Calculated properties

| Compound | Symmetry | Theory | Result | experiment |
|---|---|---|---|---|
| alpha-O$_{2}$Re | - | r2SCAN | density 11.16 g/cm³; energy above competing phases 92 meV/atom; cohesive energy 5.96 eV/atom; states at Fermi level 0.44 per eV per atom | density 11.4 g/cm³ (distorted rutile) |
| rhombohedral FeLuO$_{3}$ | R3c, #161 | r²SCAN+U | density 8.01 g/cm³; energy above competing phases 38 meV/atom | FeLuO3 (Pnma): density 8.46 g/cm³ (single crystal, X-ray density, X-ray diffraction) |
| tetragonal FeIr$_{3}$ | I4/mmm, #139 | r2SCAN | density 19.05 g/cm³; energy above competing phases 16 meV/atom; cohesive energy 6.61 eV/atom | FeIr3 (chengdeite, Pm-3m): density 19.3 g/cm³ (X-ray density) |
| Na2AcBiO4 | C2 | r2SCAN | density 6.98 g/cm³; energy above competing phases 44 meV/atom; cohesive energy 4.56 eV/atom | - |
| NaMgBi | Pnma | r2SCAN | density 5.08 g/cm³; energy above competing phases 12 meV/atom; cohesive energy 2.21 eV/atom | - |
| hexagonal Mn$_{2}$N$_{3}$Re | P6$_{3}$/mmc, #194 | PBE | density 9.06 g/cm³; energy above competing phases 53 meV/atom; cohesive energy 5.40 eV/atom; states at Fermi level 0.07 per eV per atom | - |
| CoCrO3 | R32 | PBE | density 5.73 g/cm³; energy above competing phases 31 meV/atom; cohesive energy 5.19 eV/atom | - |
| tetragonal ordered K$_{0.6}$Na$_{2.4}$IF$_{2}$ | P4/mmm, #123 | r2SCAN | density 3.19 g/cm³; energy above competing phases 50 meV/atom; cohesive energy 3.47 eV/atom | - |